First-principles data

At the LAK on r2SCAN geometries level, a Ga atom (bonded to 4 O; 3.08 Å from the defect) at an O vacancy (charge +2; the missing O was bonded to 2 In, 1 Ga and 1 Zn; nearest metals Ga at 2.1 Å, In at 2.2 Å, In at 2.7 Å, Zn at 2.9 Å and Ga at 3.1 Å) in low-density a-InGaZnO4 (ρ = 4.75 g/cm³) (remark: such values missed their lab check; a learned potential made the glass; includes a lasting rearrangement of the glass) shows a C_Q(⁷¹Ga) of 22.6 MHz.